Simulation summary

A neutral sodium monovacancy in NaAlI$_4$ (sodium tetraiodoaluminate) (Pnma, no. 62) (24-atom simulation cell) was studied in r2SCAN, where its average outward movement of the atoms coordinating the defect site equals 0.000 angstrom and its largest atomic shift in the host crystal equals 0.130 angstrom.